DFT-HSE06 gives Sr18Co12O35 (P1, no. 1) a sizes of the largest moments within atomic spheres (Co) of 2.89 μB and a sizes of the largest moments within atomic spheres (O) of 0.21 μB.

DFT-HSE06 gives Na3Li3MnI8 (R-3m, no. 166) a sizes of the largest moments within atomic spheres (Mn) of 4.65 μB.